First-principles data

Crystal; System; Functional; Remark; Result
bare Ir(111) surface; "band of the bend of SiH bonded to three Ir (the lower in wavenumber of 2 such; one mode per cell) at the reacting site after the step SiH2Cl* → SiH2* + Cl* (earlier: SiH2Cl2 dissociates at its bond to Cl), cell covering 1.0 square nanometres"; rev-vdW-DF2; "not checked against measurements; one H had left the Si atom beforehand, which the equation doesn't show; the product may have lower forms"; IR intensity per cell from the dynamic dipole normal to the surface 0.0 km/mol
(111)-oriented polar orthorhombic Hf0.5Zr0.5O2 (space group Pca2_1) between short-circuited (0001)-oriented ruthenium electrodes; 6 cation planes thick, ordered alloy, hcp Ru strained to fit the film, abrupt single-domain model, polarization counted from cubic fluorite, with V in place of all the outermost cations and 1/2 O added for each outermost cation at its top interface, polarized away from the top interface; r2SCAN+rVV10; "not checked against measurements; sensitive to spin"; mid-film electric displacement 30.7 μC/cm2
interstitial O atom in the vicinity of the a-HfO2/a-Al2O3 interface; d = 1.7 Å into a-Al2O3 (interface 1), coordination 2 Al + 1 Hf for charge +2 and 3 Al for charge -2, Fermi level at the a-HfO2 valence-band maximum, μ from O2 molecules; r2SCAN; "one site in one model; its depth differs with its charge; not checked against measurements"; formation energy of the defect with charge q = -1 2.22 eV
gaseous Te(OiPr)2; name: diisopropoxotellurium; binary-encounter-Bethe (BEB) theory on Hartree-Fock orbitals with an ωB97M-V threshold; not checked against measurements; "kiz (Maxwellian, Te = 2 eV) 7.7e-16 m³/s; kiz (Maxwellian, Te = 3 eV) 5.1e-15 m³/s; kiz (Maxwellian, Te = 5 eV) 3e-14 m³/s; kiz (Maxwellian, Te = 10 eV) 1.5e-13 m³/s"
the reaction CH3CH2OH* → CH3CHOH* + H* on Rh(111) precovered with 3.0 CH2CHCH2 per nm²; 1.01 nm² cell; harmonic transition-state theory on rev-vdW-DF2; this method missed its lab check on clean surfaces' barriers; "log₁₀ of the forward rate constant kf (s⁻¹) at 200 °C 5.5; log₁₀ of the forward rate constant kf (s⁻¹) at 300 °C 6.6; log₁₀ of the forward rate constant kf (s⁻¹) at 400 °C 7.4; log10 of the reverse rate constant in s⁻¹ at 300 °C, per site at unit coverages 8.1"
pristine Mo(110); C atom (bonded to 2 H and 2 C) of intact adsorbed Si(nPr)(OMe)3, at a coverage of 0.65/nm²; RPBE ΔSCF on r2SCAN+rVV10 geometries; "not checked against measurements; at best metastable, as a reacted form is lower; the hole is probably overscreened in this small cell; a charge-transfer final state, so the main line may lie higher"; core-level C 1s binding-energy shift (relative to C bonded to 2 H and 2 C in gaseous Si(nPr)(OMe)3, after adding the adsorbate-free surface's work function) 0.49 eV
anatase TiO2 with 1 Y for Ti and 1 Sb for Ti in 16 formula units; lowest arrangement found, stress-free, space group C2, the ideal anatase cell's axes a ≤ b, single domain at 0 K and fixed strain; LDA; "the same calculation in r2SCAN+rVV10 missed its lab check; the cell is polar, so this may be a frozen ferroelectric's response"; "directionally averaged static relative permittivity εr 55.9; total (electronic + ionic) dielectric constant along a 71.8; εb(0) 71.8; static relative permittivity along the c axis 24.2"
amorphous Ga-Zn-O with Ga:Zn = 1:5; "Zn atom (bonded to 4 O; 3.22 Å from the defect) at an O vacancy holding one H (charge -1; as H on metal; the missing O was bonded to 4 Zn; nearest metals Zn at 1.6 Å, Zn at 1.8 Å, Zn at 1.8 Å, Zn at 2.5 Å and Zn at 3.4 Å)"; LAK on r2SCAN geometries; "such values missed their lab check; a learned potential made the glass; metals trap two of the electrons, and in HSE06 such forms are almost never as stable as charge +1"; ⁶⁷Zn quadrupole coupling constant (C_Q) -19.1 MHz